Computed values

| Formula | Symmetry | Functional | Remark | ΔE_mix vs. I4/mcm V2Co and I4/mcm Zr2Co [meV atom⁻¹] |
|---|---|---|---|---|
| ZrVCo | Imma | DFT (PBEsol) | doubtful: the cell and its end members may not have kept one structure | -71.33 |